First-principles data

Crystal, Symmetry, Theory, Enthalpy of formation [eV/atom]
trigonal PtCuAl3, #156, PBEsol, -0.61
monoclinic SnZrBr6, #12, r²SCAN+D3(BJ), -1.49